Computed values

With PBEsol, we obtain for trigonal RhNiCu (P3m1) a formation energy of 0.1 eV per atom. With revPBE, we obtain for trigonal Hf2S2TeSe (P3m1) (1 + 1 superlattice) (remark: doubtful: it includes the strain energy of another functional's geometry) a formation energy of -1.2 eV per atom. With r2SCAN+D3(BJ), we obtain for trigonal HfTiSe2S2 (P3m1) a formation energy of -1.6 eV per atom. Calculations on tetragonal SnSe2 (stannic selenide) (I-42d) with PBEsol yield a formation energy of -0.3 eV per atom. Experimentally, SnSe2 (P-3m1) has a formation enthalpy of -124.7 kJ/mol (298 K). With rev-vdW-DF2, we obtain for monoclinic Mo2W2S4Se3Te (Pm) (2 + 2 superlattice) a formation energy of -0.7 eV per atom. With optB86b-vdW, we obtain for monoclinic TiZrN2 (C2/m) (remark: doubtful: it includes the strain energy of another functional's geometry) a formation energy of -1.9 eV per atom. Calculations on a 2D sheet of InSe (indium(II) selenide) with MACE-MPA-0+D3(BJ) (machine-learned potential) yield a formation energy of -0.4 eV per atom. With LDA, we obtain for hexagonal LaYSc2O6 (P-6m2) (2 + 2 superlattice) (remark: doubtful: it includes the strain energy of another functional's geometry) a formation energy of -3.9 eV per atom.